Computed values

We ran r²SCAN on monoclinic EuYGe2O7 (space group C2) and found that its net spin moment is 0.55 μ_B/atom.